DFT results

Compound, Space group, Theory, N K-edge XANES first-peak cross section (BSE) [Mb]
(HF)₃(NF₃), #146, the Bethe-Salpeter equation for an X-ray absorption spectrum (on r²SCAN's bands), 26.286
(NO)(PF6), R3, the Bethe-Salpeter equation for an X-ray absorption spectrum (on r²SCAN's bands), 17.385
NH₄OF₅, #5, the Bethe-Salpeter equation for an X-ray absorption spectrum (on r²SCAN's bands), 17.374
(H₃O)NO₃ (nitric acid monohydrate), #146, the Bethe-Salpeter equation for an X-ray absorption spectrum (on r²SCAN's bands), 7.348
Ga(NH3)2F3, C2/m, the Bethe-Salpeter equation for an X-ray absorption spectrum (on r²SCAN's bands), 4.054
HCN (hydrogen cyanide), #44, the Bethe-Salpeter equation for an X-ray absorption spectrum (on r²SCAN's bands), 10.436